Q: What does DFT (PBE) give for KMnCr₂Te₃ (space group Pm)?
A: The average volume per atom is 25.2 Å³ per atom.

Task: estimate the DFT (PBE) result for LaIrGe (space group P4/nmm).
Answer: average volume per atom 22.3 Å³ per atom